DFT results

a single Rh adatom at a B step (with a triangular microfacet) of Ir(111) by transition-state theory on r²SCAN+rVV10 (remark: this method missed its lab check on barriers; the program warned about an electronic state; the prefactor is assumed, and may be tenfold off) => step-edge exchange rate per path for adatom descent at 25 °C 0.074 s⁻¹, step-edge exchange rate per path for adatom descent at 100 °C 37 s⁻¹, step-edge exchange rate per path for adatom descent at 250 °C 45000 s⁻¹, step-edge exchange rate per path for adatom descent at 400 °C 2.3e+06 s⁻¹
single Rh adatom at a close-packed step on the V(110) surface by transition-state theory on r²SCAN+rVV10 with PBEsol's prefactor (remark: this method missed its lab check on barriers; the adatom is metastable, as it's lower once it enters or rearranges the surface; the prefactor is assumed, and may be tenfold off) => step-edge exchange rate per path for adatom descent at 25 °C 2.3e+06 s⁻¹, step-edge exchange rate per path for adatom descent at 100 °C 3.4e+07 s⁻¹, step-edge exchange rate per path for adatom descent at 250 °C 7.6e+08 s⁻¹, step-edge exchange rate per path for adatom descent at 400 °C 4.3e+09 s⁻¹
a single Ir adatom at a close-packed step of Ag(100) by transition-state theory on r²SCAN+rVV10 (remark: this method missed its lab check on barriers; the adatom is metastable, as it's lower once it enters or rearranges the surface; the prefactor is assumed, and may be tenfold off) => step-edge exchange rate per path for adatom descent at 25 °C 1.3e+08 s⁻¹, step-edge exchange rate per path for adatom descent at 100 °C 1e+09 s⁻¹, step-edge exchange rate per path for adatom descent at 250 °C 1e+10 s⁻¹, step-edge exchange rate per path for adatom descent at 400 °C 3.8e+10 s⁻¹
a single Al adatom at an A step (with a square microfacet) of Pd(111) by transition-state theory on PBEsol (remark: the same calculation in r2SCAN+rVV10 missed its lab check on barriers; the adatom is metastable, as it's lower once it enters or rearranges the surface; the prefactor is assumed, and may be tenfold off; only a scale, as the barrier is under 3 kT) => step-edge exchange rate per path for adatom descent at 250 °C 2.5e+11 s⁻¹, step-edge exchange rate per path for adatom descent at 400 °C 4.7e+11 s⁻¹
single antimony adatom at an A-type step, with its square microfacet, on Re(0001) by transition-state theory on PBEsol with r²SCAN+rVV10's prefactor (remark: the same calculation in r2SCAN+rVV10 missed its lab check on barriers; the prefactor is assumed, and may be tenfold off) => step-edge exchange rate per path for adatom descent at 25 °C 0.26 s⁻¹, step-edge exchange rate per path for adatom descent at 100 °C 92 s⁻¹, step-edge exchange rate per path for adatom descent at 250 °C 75000 s⁻¹, step-edge exchange rate per path for adatom descent at 400 °C 3.1e+06 s⁻¹